DFT results

formula & symmetry & case & theory & remark & result \\
\hline
monoclinic HfO2 & - & phosphorus substitutional on hafnium (P(Hf)), spin state with total moment 1 μB for defect charge 0 and 0 μB for defect charge -1 & DD-r²SCAN & one charge is never the lowest (negative U) & mass-weighted displacement ΔQ between the charge states (0/-1) 2.20 amu^½ Å; largest displacement of an atom between the charge states (0/-1) 0.14 Å \\
beta-Si3N4 & #176 & yttrium substitutional on silicon (Y(Si)), M_tot = 1 μ_B at q = -2, M_tot = 0 μ_B at q = -3, metastable state at q = -2 & HSE06 & one charge is never the lowest (negative U) & mass-weighted displacement ΔQ between the charge states (-2/-3) 3.97 amu^½ Å; largest displacement of an atom between the charge states (-2/-3) 0.56 Å \\